The (0001) face of rhombohedral Co3Ni4CuSi16 in R-3m (non-spin-polarized) was studied in r2SCAN meta-GGA, where its surface energy equals 1.28 J/m2.
Within r2SCAN0, SrSc4Si5O17 in P21/m is found to have a net moment of 0.00 μB/atom.
The (211) surface of LiSr6Mg23 in Fm-3m was studied in r2SCAN meta-GGA, where its surface energy equals 0.69 J/m2.
triclinic NaBa4Ge2ON5 in P-1 was studied in r2SCAN meta-GGA, where its density equals 5.45 g/cm³, its energy above competing phases equals 23 meV/atom and its cohesive energy equals 4.31 eV/atom.